formula  space group  case  functional  result
calcium cyanamide (CaCN2)  R-3m, No. 166  +4.5% shear, axes [0001] and [1-100]  PW91  reciprocal of the direction-averaged inverse hole effective mass 0.906 m_e
Ge2Sc2Se5  P-3m1  -  rev-vdW-DF2  reciprocal of the direction-averaged inverse hole effective mass 0.713 m_e
lead zirconate (PbZrO3)  Amm2, No. 38  -  DFT (PBE)  reciprocal of the direction-averaged inverse hole effective mass 0.625 m_e
AgAlSSe  Cc, No. 9  (010) in-plane biaxial strain of +0.75%  DFT (PBE)  reciprocal of the direction-averaged inverse hole effective mass 0.497 m_e; ΔE vs. the undeformed cell 0.694 meV atom⁻¹; average in-plane normal stress (+ tensile, − compressive) 0.667 GPa